trigonal MoRuN2 (P3m1, #156), under 20 GPa by PET-OMAD-S (machine-learned potential) → atomic volume 9.3 Å^3/atom
tetragonal Cu2NiSnS4 (I-4, #82), biaxially strained by -2.25% in the (001) plane by PBEsol → atomic volume 18.1 Å^3/atom
Cu2CdHfO4 (C2/m), +3% biaxial strain in the (001) plane by MACE-MPA-0 (machine-learned potential) → atomic volume 15.1 Å^3/atom
VNbAl6 (C2/m), at 8 GPa by vdW-DF → atomic volume 14.9 Å^3/atom